compound  space group  case  functional  remark  result
bare α-quartz SiO2(0001), closed by siloxane bridges  -  recoil ejection of O from the surface, kick 50° from the outward normal at a random open azimuth to the O atom, which has 2 O-Si bonds to the surface and is outermost, 1.44 nm² cell at 0 K  r2SCAN  -  mean length of its O-Si bonds to the surface (before the kick) 1.61 Å; Bader charge of the kicked O (before the kick) -1.61 e; mean Bader charge of the Si bonded to it (before the kick) 3.22 e
aluminum nitride  F-43m  thallium replacing aluminum at the intrinsic stacking fault on the (111) plane, charge 0  HSE06 on r2SCAN geometries (VASP)  not checked against measurements  segregation energy (on the site nearest the fault plane, negative if bound) 0.261 eV; segregation energy (on the lowest site near the fault, negative if bound) -0.004 eV